low-density amorphous InGaZnO4 (5.53 g/cm³), O atom (neighbours Ga at 1.94 Å (which has 5 O), Zn at 2.01 Å (4 O), In at 2.12 Å (5 O), In at 2.20 Å (5 O); 3.3 Å from the defect) at interstitial H (charge -1; as H on metal; nearest metals Zn at 1.6 Å, Zn at 1.7 Å, In at 3.2 Å, In at 3.4 Å and Zn at 3.4 Å) by DFT-r2SCAN (remark: not checked against measurements; a learned potential made the glass; usually not the lowest form at this charge; without the cell's charged background, about 0.2 eV higher per unit of positive charge; with the core hole its sign may differ) -> initial-state O 1s binding-energy shift (relative to its element's mean in the defect-free film) -0.05 eV, initial-state O 1s binding-energy shift (relative to the same atom without the defect) 0.36 eV